Computed values

PBEsol ΔSCF on r2SCAN+rVV10 geometries gives a surface Hf atom (bonded to 6 O, and to N of the adsorbate; 1.8 Å below the adsorbate-free surface's top heavy atom; one of 2 alike) beside the adsorbed product of the step O-H* + ZrCp(NMe2)3 → O-Zr(C5H5)(NMe2)2* + HNMe2 on hydroxylated m-HfO₂(1̄11) slab with 2.3 singly coordinated and 2.3 bridge-bonded OH groups per nm² of surface (adsorbed at an areal density of 0.76/nm²) (remark: its lab check passed, but had no case like this; its calibration, in a metal, may not carry over; the product may have lower forms; less sure for a transition metal in a compound) a Hf 4f7/2 core-level binding energy (CLBE, from the surface's pre-adsorption vacuum level, aligned to one measured peak) of 20.96 eV.